Simulation summary

Q: What does CHGNet 0.3.0 (machine-learned potential) give for Y3TaO7 (space group C2221) (+1% uniaxial strain parallel to [010])?
A: The ΔE vs. the undeformed cell is 0.766 meV/atom and the axial stress under uniaxial loading (tensile positive) is 1.802 GPa.

Task: estimate the Tersoff (force field) result for GeSi7 (space group R3) (-1% isotropic strain within the (0001) plane).
Answer: ΔE vs. the undeformed cell 1.882 meV/atom and mean in-plane normal stress in the tension-positive convention -1.623 GPa

Task: estimate the PET-OMat-S (machine-learned potential) result for AlGa2N3 (space group Cc) (-1% uniaxial strain parallel to [100]).
Answer: ΔE vs. the undeformed cell 1.041 meV/atom and axial stress under uniaxial loading (tensile positive) -2.921 GPa

Task: estimate the PET-OMat-S (machine-learned potential) result for NbVO4 (space group I41md) (-4.5% [001] uniaxial strain, lateral dimensions fixed).
Answer: ΔE vs. the undeformed cell 26.75 meV/atom and axial stress under uniaxial loading (tensile positive) -16.32 GPa

Task: estimate the PET-OMAD-S+D3(BJ) (machine-learned potential) result for 1T-hafnium diselenide (+1.6% isotropic strain within the (0001) plane).
Answer: ΔE vs. the undeformed cell 4.515 meV/atom and mean in-plane normal stress in the tension-positive convention 1.988 GPa

Q: What does PET-OMat-S (machine-learned potential) give for HfZr4C2N3 (space group R-3m) (+3.6% uniaxial strain parallel to [0001])?
A: The ΔE vs. the undeformed cell is 16.63 meV/atom and the axial stress under uniaxial loading (tensile positive) is 12.03 GPa.

Q: What does PET-OMat-S (machine-learned potential) give for CeFeCoGe2 (space group I-4m2) (+2% isotropic strain within the (001) plane)?
A: The ΔE vs. the undeformed cell is 8.472 meV/atom and the mean in-plane normal stress in the tension-positive convention is 3.969 GPa.

Task: estimate the Stillinger-Weber (force field) result for CdHgSTe (space group P3m1) (-2% biaxial strain in the (0001) plane).
Answer: ΔE vs. the undeformed cell 6.527 meV/atom and mean in-plane normal stress in the tension-positive convention -1.806 GPa